First-principles data

We ran HSE06 hybrid DFT on antimony diffusing interstitially in zinc-blende Si0.5Ge0.5 (an ordered alloy, path: the lowest for long-range travel within one plane, charge -1) (remark: a rival form or path lies close; not checked against measurements) and found that its lowest principal value of the saddle's elastic dipole less the ground state's orientation average (positive if it expands the crystal) is -5.2 eV, its middle principal value of the saddle's elastic dipole less the ground state's orientation average (positive if it expands the crystal) is 0.3 eV and its highest principal value of the saddle's elastic dipole less the ground state's orientation average (positive if it expands the crystal) is 9.3 eV. When V_Si-mediated P_Si diffusion in C54 TiSi2 (path: the lowest for long-range travel along one line) is calculated with RPBE (remark: a rival form or path lies close; not checked against measurements), the lowest principal value of the saddle's elastic dipole less the ground state's orientation average (positive if it expands the crystal) is -2.4 eV, the middle principal value of the saddle's elastic dipole less the ground state's orientation average (positive if it expands the crystal) is 2.0 eV and the highest principal value of the saddle's elastic dipole less the ground state's orientation average (positive if it expands the crystal) is 5.6 eV. We ran HSE06 hybrid DFT on Si migration by the interstitial mechanism in HfZrO4 (Pc) (an ordered alloy, path: the lowest for long-range travel along one line, charge +4) (remark: a rival form or path lies close; not checked against measurements) and found that its lowest principal value of the saddle's elastic dipole less the ground state's orientation average (positive if it expands the crystal) is -14.0 eV, its middle principal value of the saddle's elastic dipole less the ground state's orientation average (positive if it expands the crystal) is -6.9 eV and its highest principal value of the saddle's elastic dipole less the ground state's orientation average (positive if it expands the crystal) is 10.2 eV. When V_N-mediated P_N diffusion in β-Si3N4 (P6_3/m) (path: the lowest for long-range travel along one line, charge +1) is calculated with GGA-PBEsol (remark: a rival form or path lies close; not checked against measurements), the lowest principal value of the saddle's elastic dipole less the ground state's orientation average (positive if it expands the crystal) is -6.9 eV, the middle principal value of the saddle's elastic dipole less the ground state's orientation average (positive if it expands the crystal) is 3.4 eV and the highest principal value of the saddle's elastic dipole less the ground state's orientation average (positive if it expands the crystal) is 11.8 eV. We ran r2SCAN meta-GGA on chromium diffusing interstitially in monoclinic ZrO2 (path: the lowest for long-range travel along one line, charge +3) (remark: a rival form or path lies close; the supercell may bias an open shell's anisotropy; not checked against measurements) and found that its lowest principal value of the saddle's elastic dipole less the ground state's orientation average (positive if it expands the crystal) is -1.8 eV, its middle principal value of the saddle's elastic dipole less the ground state's orientation average (positive if it expands the crystal) is 10.8 eV and its highest principal value of the saddle's elastic dipole less the ground state's orientation average (positive if it expands the crystal) is 16.0 eV. When bromine diffusing interstitially in polar orthorhombic HfO2 (Pca2_1) (path: the lowest for long-range travel along one line, charge +1) is calculated with GGA-PBEsol (remark: a rival form or path lies close; not checked against measurements), the lowest principal value of the saddle's elastic dipole less the ground state's orientation average (positive if it expands the crystal) is -14.2 eV, the middle principal value of the saddle's elastic dipole less the ground state's orientation average (positive if it expands the crystal) is -4.1 eV and the highest principal value of the saddle's elastic dipole less the ground state's orientation average (positive if it expands the crystal) is 11.2 eV. When hydrogen diffusing interstitially in Rh (Fm-3m) (path: the lowest for long-range travel) is calculated with RPBE (remark: the same calculation in PBEsol missed its lab check), the lowest principal value of the saddle's elastic dipole less the ground state's orientation average (positive if it expands the crystal) is -0.7 eV, the middle principal value of the saddle's elastic dipole less the ground state's orientation average (positive if it expands the crystal) is 3.5 eV and the highest principal value of the saddle's elastic dipole less the ground state's orientation average (positive if it expands the crystal) is 3.5 eV. When F migration by the interstitial mechanism in Ag (Fm-3m) (path: the lowest for long-range travel) is calculated with RPBE (remark: a doubtful electronic state; the same calculation in PBEsol missed its lab check), the lowest principal value of the saddle's elastic dipole less the ground state's orientation average (positive if it expands the crystal) is -2.3 eV, the middle principal value of the saddle's elastic dipole less the ground state's orientation average (positive if it expands the crystal) is 2.8 eV and the highest principal value of the saddle's elastic dipole less the ground state's orientation average (positive if it expands the crystal) is 2.8 eV. When manganese diffusing interstitially in rutile GeO2 (P4_2/mnm) (path: the lowest for long-range travel along one line, charge +3) is calculated with r2SCAN meta-GGA (remark: the supercell may bias an open shell's anisotropy; not checked against measurements), the lowest principal value of the saddle's elastic dipole less the ground state's orientation average (positive if it expands the crystal) is -2.1 eV, the middle principal value of the saddle's elastic dipole less the ground state's orientation average (positive if it expands the crystal) is 2.7 eV and the highest principal value of the saddle's elastic dipole less the ground state's orientation average (positive if it expands the crystal) is 2.7 eV. We ran GGA-PBEsol on H migration by the interstitial mechanism in wurtzite GaN (P63mc) (path: the lowest for long-range travel within one plane, charge +1) (remark: a rival form or path lies close; not checked against measurements) and found that its lowest principal value of the saddle's elastic dipole less the ground state's orientation average (positive if it expands the crystal) is -10.5 eV, its middle principal value of the saddle's elastic dipole less the ground state's orientation average (positive if it expands the crystal) is -4.7 eV and its highest principal value of the saddle's elastic dipole less the ground state's orientation average (positive if it expands the crystal) is -0.5 eV. We ran DD-r²SCAN on Al migration by the interstitial mechanism in C (Fd-3m) (path: the lowest for long-range travel, charge +1) (remark: the same calculation in r2SCAN missed its lab check) and found that its lowest principal value of the saddle's elastic dipole less the ground state's orientation average (positive if it expands the crystal) is -29.1 eV, its middle principal value of the saddle's elastic dipole less the ground state's orientation average (positive if it expands the crystal) is 2.9 eV and its highest principal value of the saddle's elastic dipole less the ground state's orientation average (positive if it expands the crystal) is 37.1 eV. When V_Nb-mediated Pt_Nb diffusion in bcc Nb (path: the lowest for long-range travel) is calculated with RPBE (remark: an unconfirmed saddle; the same calculation in PBEsol missed its lab check), the lowest principal value of the saddle's elastic dipole less the ground state's orientation average (positive if it expands the crystal) is -2.2 eV, the middle principal value of the saddle's elastic dipole less the ground state's orientation average (positive if it expands the crystal) is 3.2 eV and the highest principal value of the saddle's elastic dipole less the ground state's orientation average (positive if it expands the crystal) is 3.2 eV. We ran r2SCAN meta-GGA on C migration by the interstitial mechanism in alpha-Al2O3 (R-3c) (path: the lowest for long-range travel, charge -2) (remark: not checked against measurements) and found that its lowest principal value of the saddle's elastic dipole less the ground state's orientation average (positive if it expands the crystal) is -9.0 eV, its middle principal value of the saddle's elastic dipole less the ground state's orientation average (positive if it expands the crystal) is 7.1 eV and its highest principal value of the saddle's elastic dipole less the ground state's orientation average (positive if it expands the crystal) is 18.3 eV. We ran HSE06 hybrid DFT on gallium diffusing interstitially in diamond-cubic Ge (path: the lowest for long-range travel, charge +1) (remark: the same calculation in r2SCAN missed its lab check) and found that its lowest principal value of the saddle's elastic dipole less the ground state's orientation average (positive if it expands the crystal) is -6.4 eV, its middle principal value of the saddle's elastic dipole less the ground state's orientation average (positive if it expands the crystal) is 6.2 eV and its highest principal value of the saddle's elastic dipole less the ground state's orientation average (positive if it expands the crystal) is 6.2 eV. When V_Au-mediated Cu_Au diffusion in fcc Au (path: the lowest for long-range travel) is calculated with RPBE (remark: a rival form or path lies close; the same calculation in PBEsol missed its lab check), the lowest principal value of the saddle's elastic dipole less the ground state's orientation average (positive if it expands the crystal) is 1.1 eV, the middle principal value of the saddle's elastic dipole less the ground state's orientation average (positive if it expands the crystal) is 1.9 eV and the highest principal value of the saddle's elastic dipole less the ground state's orientation average (positive if it expands the crystal) is 4.5 eV. We ran GGA-PBEsol on V_Zn-mediated Na_Zn diffusion in wurtzite ZnO (path: the lowest for long-range travel within one plane, charge -3) (remark: the pair may not be bound; a rival form or path lies close; not checked against measurements) and found that its lowest principal value of the saddle's elastic dipole less the ground state's orientation average (positive if it expands the crystal) is -9.3 eV, its middle principal value of the saddle's elastic dipole less the ground state's orientation average (positive if it expands the crystal) is -3.0 eV and its highest principal value of the saddle's elastic dipole less the ground state's orientation average (positive if it expands the crystal) is -0.5 eV. We ran HSE06 hybrid DFT on carbon diffusing interstitially in HfSiO4 (I4_1/amd) (path: the lowest for long-range travel along one line, charge -2) (remark: a rival form or path lies close; not checked against measurements) and found that its lowest principal value of the saddle's elastic dipole less the ground state's orientation average (positive if it expands the crystal) is -22.7 eV, its middle principal value of the saddle's elastic dipole less the ground state's orientation average (positive if it expands the crystal) is -7.8 eV and its highest principal value of the saddle's elastic dipole less the ground state's orientation average (positive if it expands the crystal) is -0.1 eV. When tungsten diffusing interstitially in 4H-SiC (path: the lowest for long-range travel within one plane, charge 0) is calculated with HSE06 hybrid DFT (remark: a rival form or path lies close; not checked against measurements), the lowest principal value of the saddle's elastic dipole less the ground state's orientation average (positive if it expands the crystal) is -7.8 eV, the middle principal value of the saddle's elastic dipole less the ground state's orientation average (positive if it expands the crystal) is 6.5 eV and the highest principal value of the saddle's elastic dipole less the ground state's orientation average (positive if it expands the crystal) is 29.1 eV. We ran GGA-PBEsol on V_La-mediated Ga_La diffusion in hexagonal La2O3 (path: the lowest for long-range travel within one plane, charge -3) (remark: a rival form or path lies close; not checked against measurements) and found that its lowest principal value of the saddle's elastic dipole less the ground state's orientation average (positive if it expands the crystal) is -3.9 eV, its middle principal value of the saddle's elastic dipole less the ground state's orientation average (positive if it expands the crystal) is 2.0 eV and its highest principal value of the saddle's elastic dipole less the ground state's orientation average (positive if it expands the crystal) is 10.8 eV. We ran RPBE on Pt migration by the vacancy mechanism in rock-salt TiN (Fm-3m) (path: the lowest for long-range travel, on Ti's site, paired with a vacancy of Ti) (remark: not checked against measurements) and found that its lowest principal value of the saddle's elastic dipole less the ground state's orientation average (positive if it expands the crystal) is 3.7 eV, its middle principal value of the saddle's elastic dipole less the ground state's orientation average (positive if it expands the crystal) is 4.0 eV and its highest principal value of the saddle's elastic dipole less the ground state's orientation average (positive if it expands the crystal) is 25.5 eV. When boron diffusing interstitially in rock-salt TiC (path: the lowest for long-range travel) is calculated with r2SCAN meta-GGA (remark: not checked against measurements), the lowest principal value of the saddle's elastic dipole less the ground state's orientation average (positive if it expands the crystal) is -0.6 eV, the middle principal value of the saddle's elastic dipole less the ground state's orientation average (positive if it expands the crystal) is 0.6 eV and the highest principal value of the saddle's elastic dipole less the ground state's orientation average (positive if it expands the crystal) is 17.6 eV. We ran RPBE on V_Al-mediated In_Al diffusion in fcc Al (path: the lowest for long-range travel) (remark: the same calculation in PBEsol missed its lab check) and found that its lowest principal value of the saddle's elastic dipole less the ground state's orientation average (positive if it expands the crystal) is -0.3 eV, its middle principal value of the saddle's elastic dipole less the ground state's orientation average (positive if it expands the crystal) is 1.3 eV and its highest principal value of the saddle's elastic dipole less the ground state's orientation average (positive if it expands the crystal) is 4.6 eV. When cobalt diffusing interstitially in c-BN (path: the lowest for long-range travel, charge 0) is calculated with HSE06 hybrid DFT (remark: a rival form or path lies close; not checked against measurements), the lowest principal value of the saddle's elastic dipole less the ground state's orientation average (positive if it expands the crystal) is -18.3 eV, the middle principal value of the saddle's elastic dipole less the ground state's orientation average (positive if it expands the crystal) is -8.1 eV and the highest principal value of the saddle's elastic dipole less the ground state's orientation average (positive if it expands the crystal) is 17.9 eV. When gallium diffusing interstitially in wurtzite AlN (path: the lowest for long-range travel within one plane, charge +1) is calculated with HSE06 hybrid DFT (remark: a rival form or path lies close; not checked against measurements), the lowest principal value of the saddle's elastic dipole less the ground state's orientation average (positive if it expands the crystal) is -1.1 eV, the middle principal value of the saddle's elastic dipole less the ground state's orientation average (positive if it expands the crystal) is 2.2 eV and the highest principal value of the saddle's elastic dipole less the ground state's orientation average (positive if it expands the crystal) is 5.5 eV. We ran GGA-PBEsol on beryllium diffusing interstitially in InGaZnO4 (P2/m) (with its cations ordered, path: the lowest for long-range travel along one line, charge +2) (remark: a rival form or path lies close; not checked against measurements) and found that its lowest principal value of the saddle's elastic dipole less the ground state's orientation average (positive if it expands the crystal) is -1.3 eV, its middle principal value of the saddle's elastic dipole less the ground state's orientation average (positive if it expands the crystal) is 5.7 eV and its highest principal value of the saddle's elastic dipole less the ground state's orientation average (positive if it expands the crystal) is 5.9 eV. We ran HSE06 hybrid DFT on manganese diffusing interstitially in cubic In2O3 (path: the lowest for long-range travel, charge +2) (remark: the supercell may bias an open shell's anisotropy; not checked against measurements) and found that its lowest principal value of the saddle's elastic dipole less the ground state's orientation average (positive if it expands the crystal) is -1.7 eV, its middle principal value of the saddle's elastic dipole less the ground state's orientation average (positive if it expands the crystal) is 7.7 eV and its highest principal value of the saddle's elastic dipole less the ground state's orientation average (positive if it expands the crystal) is 11.8 eV. When sodium diffusing interstitially in C-type Sc2O3 (path: the lowest for long-range travel, charge +1) is calculated with GGA-PBEsol (remark: not checked against measurements), the lowest principal value of the saddle's elastic dipole less the ground state's orientation average (positive if it expands the crystal) is -2.0 eV, the middle principal value of the saddle's elastic dipole less the ground state's orientation average (positive if it expands the crystal) is 7.0 eV and the highest principal value of the saddle's elastic dipole less the ground state's orientation average (positive if it expands the crystal) is 12.4 eV. When V_Ni-mediated Ru_Ni diffusion in orthorhombic NiSi (Pnma) (path: the lowest for long-range travel along one line) is calculated with GGA-PBEsol (remark: a rival form or path lies close; not checked against measurements), the lowest principal value of the saddle's elastic dipole less the ground state's orientation average (positive if it expands the crystal) is 0.1 eV, the middle principal value of the saddle's elastic dipole less the ground state's orientation average (positive if it expands the crystal) is 2.8 eV and the highest principal value of the saddle's elastic dipole less the ground state's orientation average (positive if it expands the crystal) is 6.0 eV. We ran GGA-PBEsol on O migration by the vacancy mechanism in rock-salt TaC (Fm-3m) (path: the lowest for long-range travel, on C's site, paired with a vacancy of C) (remark: not checked against measurements) and found that its lowest principal value of the saddle's elastic dipole less the ground state's orientation average (positive if it expands the crystal) is 2.5 eV, its middle principal value of the saddle's elastic dipole less the ground state's orientation average (positive if it expands the crystal) is 11.7 eV and its highest principal value of the saddle's elastic dipole less the ground state's orientation average (positive if it expands the crystal) is 21.5 eV.